First-principles data

r²SCAN gives an O atom (bonded to 4 In; 3.50 Å from the defect) (the higher in shift of 2 such) at an O vacancy (charge +2; the missing O was bonded to 3 In; nearest metals In at 2.2 Å, In at 2.3 Å, In at 2.4 Å, In at 3.1 Å and In at 3.2 Å) in amorphous In$_2$O$_3$ (remark: not checked against measurements; a learned potential made the glass; without the cell's charged background, about 0.2 eV higher per unit of positive charge; with the core hole its sign may differ) an O 1s binding energy shift without final-state effects, relative to the O average in the defect-free film of 0.12 eV and an initial-state ΔBE(O 1s) vs. the same atom without the defect of -0.09 eV.

r²SCAN gives an O atom (bonded to 1 Ga and 2 Zn; 3.50 Å from the defect) at an O vacancy (charge +2; the missing O was bonded to 2 Ga and 1 Zn; nearest metals Ga at 2.1 Å, Zn at 2.6 Å, Zn at 3.0 Å, Ga at 3.3 Å and Zn at 3.4 Å) in Ga-Zn-O in the amorphous phase (Ga:Zn at. ratio 1:5) (remark: not checked against measurements; a learned potential made the glass; without the cell's charged background, about 0.2 eV higher per unit of positive charge; with the core hole its sign may differ) an O 1s binding energy shift without final-state effects, relative to the O average in the defect-free film of 0.23 eV and an initial-state ΔBE(O 1s) vs. the same atom without the defect of 0.40 eV.

r²SCAN predicts that an O atom (bonded to 1 Ga and 3 Zn; 2.97 Å from the defect) at an O vacancy (charge +2; the missing O was bonded to 2 In and 1 Ga; nearest metals Ga at 1.8 Å, In at 2.4 Å, In at 2.6 Å, Zn at 3.2 Å and In at 3.5 Å) in non-crystalline In–Ga–Zn oxide with [In]:[Ga]:[Zn] = 5:1:6 (remark: not checked against measurements; a learned potential made the glass; without the cell's charged background, about 0.2 eV higher per unit of positive charge; with the core hole its sign may differ) has an O 1s binding energy shift without final-state effects, relative to the O average in the defect-free film of 0.73 eV and an initial-state ΔBE(O 1s) vs. the same atom without the defect of 0.09 eV.

r²SCAN gives an O atom (bonded to 1 In and 3 Zn; 3.32 Å from the defect) at an O vacancy (charge +2; the missing O was bonded to 2 In and 2 Zn; nearest metals Zn at 1.8 Å, In at 2.3 Å, In at 2.3 Å, Zn at 2.8 Å and Ga at 3.3 Å) in non-crystalline In–Ga–Zn oxide with [In]:[Ga]:[Zn] = 1:1:2 (remark: not checked against measurements; a learned potential made the glass; without the cell's charged background, about 0.2 eV higher per unit of positive charge; with the core hole its sign may differ) an O 1s binding energy shift without final-state effects, relative to the O average in the defect-free film of 0.52 eV and an initial-state ΔBE(O 1s) vs. the same atom without the defect of 0.10 eV.